Computed values

r2SCAN on HSE06 geometries run on o-hafnium oxide (Pca21, #29), pair made of substitutional Si on the Hf site and substitutional Si on the Hf site (SiHf–SiHf), charge +1, spin 1/2, about C1 symmetry (remark: a lower, rearranged state exists; the electron may be partly the host's own) finished: combined contribution of all hafnium atoms to the net spin magnetisation = -0.01 electrons, combined contribution of all oxygen atoms to the net spin magnetisation = 1.03 electrons, combined contribution of all silicon atoms to the net spin magnetisation = -0.02 electrons
r2SCAN run on strontium fluoride (SrF2) (Fm-3m, #225), fluorite-type structure, in tension along [100], other stresses relaxed finished: true axial stress σ_t under 15% tensile strain = 15.1 GPa
transition-state theory with Eckart tunneling on ωB97M-V//ωB97X-D3(BJ) run on reaction of Ta(CH3)3ClF with HF to form Ta(CH3)3F2 and HCl in the gas phase (remark: this method missed its lab check on rates) finished: log10 of the reaction efficiency k/k_coll at 100 °C in the high-pressure limit = -7.4, log10 of the reaction efficiency k/k_coll at 200 °C in the high-pressure limit = -6.8, log10 of the reaction efficiency k/k_coll at 300 °C in the high-pressure limit = -6.3, log10 of the reaction efficiency k/k_coll at 400 °C in the high-pressure limit = -6.0
r2SCAN run on Al3 Os2 (I4/mmm, #139), isolated [110] nanowire with a diameter of 0.99 nm, made, 25 atoms per repeat, as Al15Os10 (remark: this method missed its lab check on elements' work functions; partly reconstructed from the ideal cut; magnetic here, unlike the bulk, perhaps spuriously) finished: Φ = 4.39 eV
r2SCAN+rVV10 run on otherwise H-covered Ge(110), band of the Ge-H stretch of GeH bonded to three Ge (one mode per cell) beside the reacting site before the step PH3(g) → PH2* + H* (at two bonded surface atoms (bare Ge and bare Ge)), 1.4 nm² cell finished: harmonic vibrational frequency = 2020 cm^-1, fundamental frequency in the Morse oscillator model = 1939 cm^-1, harmonic band position after H → D exchange = 1438 cm^-1
HSE06 run on alpha-gallium nitride, pair made of substitutional P on the N site and substitutional Fe on the Ga site (PN–FeGa), charge 0, spin 5/2, about C3v symmetry, nucleus: N with 3 Ga at 1.94 Å and 1 Fe at 1.95 Å, 1.95 Å from the atom with the most spin, mean of 3 alike finished: net p-electron spin within the atom's projector augmented-wave sphere = 0.100 electrons
PBEsol with a finer k-mesh on r2SCAN+rVV10 geometries run on a shorted capacitor of polar (Pca21) Hf0.5Zr0.5O2 (001) between NiO2-ended LaNiO3(001) electrodes, 8 cation planes thick, ordered alloy, cubic perovskite LaNiO3 strained to fit the film, abrupt single-domain model, polarization counted from cubic fluorite (remark: the same calculation in r2SCAN+rVV10 missed its lab check; the electrode is strained by up to 6.2%; an electrode reconstructed; a band edge is near the Fermi level in r2SCAN+rVV10, so carriers may spill into the film; includes any change in the interface's bonding) finished: electron barrier with polarization pointing away from the electrode minus that with it pointing toward the electrode = 0.01 eV
HISS run on baddeleyite (zirconia), substitutional Ba on the Zr site (BaZr), net spin 0 μB at charge 0 and 1 μB at charge -1 (remark: one charge is never the lowest (negative U); this method missed its lab check) finished: transition level ε(0/1−) measured from the VBM = 2.35 eV, transition level ε(0/1−) measured down from the CBM = 3.79 eV
HSE06 on r2SCAN geometries run on amorphous oxide of In and Zn in the atomic ratio 1:3, hydroxyl's O at interstitial H (charge -1; with two electrons trapped on metals) (remark: such values missed their lab check; a learned potential made the glass; most sites may ionize in a larger cell; most sites include a lasting rearrangement of the glass; most sites are probably less stable than at charge +1) finished: mean absolute nuclear quadrupole coupling constant C_Q of oxygen-17 across 29 sites = 5.09 MHz, min abs(C_Q) of ¹⁷O over 29 sites = 2.01 MHz, max abs(C_Q) of ¹⁷O over 29 sites = 7.14 MHz, variability (1 SD) in the magnitude of the ¹⁷O QCC (C_Q) across 29 sites = 1.32 MHz, unsigned ¹⁷O QCC (C_Q), avg. of the 3 O(2 In, 1 Zn) sites = 4.58 MHz, unsigned ¹⁷O QCC (C_Q), avg. of the 14 O(1 In, 2 Zn) sites = 4.87 MHz
PBEsol run on rs-Zn0.67Mg0.33O with 4.17% In and 2.08% charge-compensating vacancies on the cation sites, stress-free, one quasi-random Zn29Mg16In2O48 cell (remark: the same calculation in r2SCAN+rVV10 missed its lab check) finished: relative energy (wurtzite phase = 0) = 38.4 meV per formula unit
HSE06 run on cassiterite (tin dioxide), substitutional Bi on the Sn site (BiSn), in its lowest form at each charge (remark: the supercell may bias an open shell's anisotropy; not checked against measurements) finished: thermodynamic transition level ε(+1/0) relative to the valence band maximum at a hydrostatic volumetric strain of -1.5% = 2.547 eV, thermodynamic transition level ε(+1/0) relative to the valence band maximum at a hydrostatic volumetric strain of +1.5% = 2.310 eV, (+1/0) charge transition level above the VBM at -2% biaxial strain in the (001) plane = 2.619 eV, (+1/0) charge transition level above the VBM at +2% biaxial strain in the (001) plane = 2.277 eV, (+1/0) charge transition level above the VBM at -1% strain under uniaxial stress along [100] = 2.445 eV, (+1/0) charge transition level above the VBM at +1% strain under uniaxial stress along [100] = 2.409 eV
r2SCAN molecular dynamics run on adsorbate-free monoclinic WO3(001), recoil ejection of WO from the surface, kick along the outward normal to the group WO as a whole, which has 5 W-O bonds to the surface and whose W lies 1.65 Å below the highest atom, 1.08 nm² cell at 0 K, one trajectory after a recoil of 13.67 eV (remark: may be off, as the trajectory didn't conserve energy well) finished: increase in potential energy at t = 179.51 fs = 8.96 eV, increase in potential energy at t = 218.5 fs = 9.22 eV, increase in potential energy at t = 260.5 fs = 9.98 eV, increase in potential energy at t = 311.5 fs = 10.56 eV, increase in potential energy at t = 356.5 fs = 10.53 eV
HSE06 at r2SCAN's lattice run on zinc-blende Si0.5Ge0.5, pair made of substitutional P on the Si site and substitutional P on the Ge site (PSi–PGe), an ordered alloy, charge +1, C3v symmetry finished: mean phosphorus–silicon neighbour distance (3 neighbours), defect's P nearest to Si, 64-site cell, single-k-point sampling = 2.311 Å, mean phosphorus–germanium neighbour distance (3 neighbours), defect's P nearest to Ge, 64-site cell, single-k-point sampling = 2.384 Å
r2SCAN molecular dynamics run on uncovered Ru(0001) substrate, one impact of a neutral 25 eV Ar atom, incident along the normal, on a line that passes 1.49 Å from Ru at the top and 1.54 Å from Ru at the top, slab at 0 K, depths below the host's highest atom, negative above it (remark: one trajectory, not a mean) finished: increase in potential energy at t = 204.6 fs = 4.66 eV, increase in potential energy at t = 330.4 fs = 9.78 eV
HSE06 on r2SCAN geometries run on non-crystalline In–Ga–Zn oxide with [In]:[Ga]:[Zn] = 1:1:4, Zn atom (neighbours O at 1.90, 1.95, 2.01 and 2.06 Å; nearest metal Zn at 2.81 Å; 4.79 Å from the defect) at an O vacancy holding one H (charge 0; as H on metal; the missing O was bonded to 1 In and 2 Zn; nearest metals Zn at 1.6 Å, In at 2.1 Å, In at 2.5 Å, Ga at 3.0 Å and Zn at 3.0 Å) (remark: a learned potential made the glass; this form is never the stable one in HSE06) finished: s-projected atomic spin population (PAW sphere) = 0.003 electrons, α minus β p-electron population in the atom's PAW sphere = 0.003 electrons, net spin of d character in the atom's projector augmented-wave sphere = 0.001 electrons
HSE06 run on an N vacancy near the interface of Si3N4 on GaN(1-100), 0.5 Å into the GaN from interface 2, at a site bonded to 3 Ga + 1 Si (remark: one site in one model; a metastable level; includes a wider rearrangement of the stack; involves a charge at which the stack's own anions bond to each other; not converged with the cell's size; this method missed its lab check) finished: vertical transition level relative to the valence band maximum of GaN, q = +3 → +2 = 2.62 eV, Franck-Condon shift in the final state of the +3 → +2 charge transition = 0.87 eV, vertical transition level relative to the valence band maximum of GaN, q = +2 → +3 = 0.99 eV, Franck-Condon shift in the final state of the +2 → +3 charge transition = 0.76 eV, ΔQ (+3/+2) = 3.3 amu^½ Å